First-principles data

## trigonal KLiTcCl6 (P-31c)
r2SCAN+rVV10 results
shear modulus G: 8.2 GPa
Young modulus: 21.4 GPa
Poisson ratio: 0.30
calculated density: 2.51 g/cc
bulk modulus: 17.2 GPa
universal anisotropy: 2.0

## GdHg3 (P63/mmc)
r2SCAN meta-GGA results
shear modulus G: 17.2 GPa
Young modulus: 47.4 GPa
Poisson ratio: 0.38
calculated density: 13.2 g/cc
bulk modulus: 66.6 GPa
universal anisotropy: 0.47

## cubic Ba12Ag6Sn (Im-3)
r2SCAN meta-GGA results
shear modulus G: 8.6 GPa
Young modulus: 21.8 GPa
Poisson ratio: 0.27
calculated density: 5.01 g/cc
bulk modulus: 16.0 GPa
universal anisotropy: 0.18

## orthorhombic CaInF5 (Immm)
r2SCAN meta-GGA results
shear modulus G: 26.6 GPa
Young modulus: 71.2 GPa
Poisson ratio: 0.34
calculated density: 3.55 g/cc
bulk modulus: 70.0 GPa
universal anisotropy: 11